{"formula": "GeTe(11-20) [R3m]/MgTe2(100) [Pa-3]", "xc": "r2SCAN+rVV10", "W_sep [J m⁻²]": 0.284, "closest atomic contact across the interface [Å]": 2.70, "interface dipole potential step ΔV [eV]": -0.120}
{"formula": "a-Al0.8Hf0.2O1.6 in contact with 4H-SiC", "xc": "r2SCAN with hybrid band edges", "remark": "a learned potential made the glass", "VBM of the semiconductor relative to the insulator [eV]": 2.72}
{"formula": "La2SiO5(100) [P2_1/c] covered by Al(111) [Fm-3m]", "xc": "r2SCAN+rVV10 with HSE06 band edges", "remark": "this method failed a lab check: a barrier's change between two metals on one substrate", "n-type SBH [eV]": 2.01, "p-type SBH [eV]": 4.23}
{"formula": "ZnS(10-10) [P6_3mc] [4H polytype]/Y3TaO7(110) [C222_1]", "xc": "r2SCAN+rVV10", "W_sep [J m⁻²]": 0.990, "closest atomic contact across the interface [Å]": 1.94, "interface dipole potential step ΔV [eV]": 1.15}
{"formula": "MgBr2(0001) [P-3m1]/ZrS3(001) [P2_1/m]", "xc": "r2SCAN+rVV10", "W_sep [J m⁻²]": 0.211, "closest atomic contact across the interface [Å]": 3.61, "interface dipole potential step ΔV [eV]": -0.00950}
{"formula": "Fd-3m NdMg2(111) on P-3m1 CaMg2N2(0001)", "xc": "r2SCAN+rVV10", "closest atomic contact across the interface [Å]": 2.29, "interface dipole potential step ΔV [eV]": 1.13}
{"formula": "InAs(111)A [F-43m]/Ge2Sb2Te5(0001) [P-3m1]", "xc": "r2SCAN+rVV10", "W_sep [J m⁻²]": 0.400, "closest atomic contact across the interface [Å]": 3.17, "interface dipole potential step ΔV [eV]": 0.0567}
{"formula": "bilayer of PtTe", "xc": "r2SCAN+rVV10", "layer-breathing force constant per unit area (Kz) [GPa/nm]": 108, "shear-mode force constant per unit area [GPa/nm]": 42.8, "vertical separation Δz from the lower layer's top atom to the upper layer's bottom atom [Å]": 2.74}
{"formula": "GaS(0001) [P6_3/mmc]/In6WO12(12-3-1) [R-3], lattice match 2", "xc": "r2SCAN+rVV10", "W_sep [J m⁻²]": 0.455, "closest atomic contact across the interface [Å]": 3.01, "interface dipole potential step ΔV [eV]": -0.547}
{"formula": "junction between β-Ga2O3 and β-In0.5Al1.5O3, pseudomorphic on β-Al0.5Ga1.5O3(010)", "xc": "a dielectric-dependent hybrid + spin-orbit coupling", "remark": "this method failed a lab check: barrier for holes", "VBM of the first layer relative to the second layer [eV]": 0.214}
{"formula": "Pnnm NiSb2(110) on P42/mnm ZnSb2O6(101), fit 2", "xc": "r2SCAN+rVV10", "closest atomic contact across the interface [Å]": 1.94, "interface dipole potential step ΔV [eV]": -1.48}
{"formula": "CaSnF6(11-20) [R-3] covered by PdHg(101) [P4/mmm]", "xc": "r2SCAN+rVV10 with HSE06 band edges", "remark": "this method failed a lab check: a barrier's change between two metals on one substrate", "n-type SBH [eV]": 1.55, "p-type SBH [eV]": 6.42}
{"formula": "Ta8CoSi3", "sg": "No. 124", "xc": "DFT-r2SCAN", "bulk modulus B [GPa]": 228}
{"formula": "Zr2Si(211) [I4/mcm]/LiF(100) [Fm-3m]", "xc": "r2SCAN+rVV10", "closest atomic contact across the interface [Å]": 2.22, "interface dipole potential step ΔV [eV]": 2.03}
{"formula": "Cmcm ScGe2(010) on F-43m ZnS(100)", "xc": "r2SCAN+rVV10 with HSE06 band edges", "remark": "this method failed a lab check: a barrier's change between two metals on one substrate", "n-type SBH [eV]": 0.947, "p-type SBH [eV]": 2.46}
{"formula": "PtTe2 monolayer on a Mg(0001) electrode", "xc": "r2SCAN+rVV10", "work of adhesion W_adh for rigid separation [J m⁻²]": 0.671, "interlayer distance [Å]": 2.61, "work function Φ of the contact [eV]": 3.81, "E_vac(with sheet) − E_vac(without sheet) [eV]": 0.797}
{"formula": "TiO2(101) [I4_1/amd]/PtS(112) [P4_2/mmc] stack", "xc": "r2SCAN+rVV10 with HSE06 band edges", "VBM of the film relative to the substrate [eV]": -3.12, "CBM of the film relative to the substrate [eV]": -1.09}
{"formula": "Cmce BaSiN2(010) on Pnma GdScO3(100)", "xc": "r2SCAN+rVV10", "W_sep [J m⁻²]": 0.719, "closest atomic contact across the interface [Å]": 2.59, "interface dipole potential step ΔV [eV]": -1.75}
{"formula": "CaSe(100) [Fm-3m]/RbGeI3(100) [Pm-3m] stack", "xc": "r2SCAN+rVV10 with HSE06 band edges", "VBM of the film relative to the substrate [eV]": -1.32, "CBM of the film relative to the substrate [eV]": 1.17}
{"formula": "eta-Ti3N2", "xc": "rev-vdW-DF2", "volume [Å^3/atom]": 11.1}
{"formula": "ZrNbAl6", "sg": "No. 65", "xc": "DFT-r2SCAN", "bulk modulus B [GPa]": 123}
{"formula": "ScF3(100) [Pm-3m]/Al2O3(100) [C2/m] stack", "xc": "r2SCAN+rVV10 with HSE06 band edges", "VBM of the film relative to the substrate [eV]": -4.81, "CBM of the film relative to the substrate [eV]": -2.66}
{"formula": "BaO(100) [Fm-3m]/AgAuF4(100) [I4/mcm]", "xc": "r2SCAN+rVV10", "W_sep [J m⁻²]": 0.910, "closest atomic contact across the interface [Å]": 2.70, "interface dipole potential step ΔV [eV]": -2.75}
{"formula": "TiSi2(001) [Fddd]/CaS(100) [Fm-3m]", "xc": "r2SCAN+rVV10", "closest atomic contact across the interface [Å]": 2.57, "interface dipole potential step ΔV [eV]": 0.867}